{"formula": "NiSb₃O₆", "sg": "P2/c, no. 13", "xc": "r2SCAN+U+rVV10", "density [g/cm³]": 5.95, "energy above competing phases [meV/atom]": 54}
{"formula": "SrMn(CO3)2", "sg": "P-1", "xc": "r2SCAN+U", "volume [Å³/atom]": 12}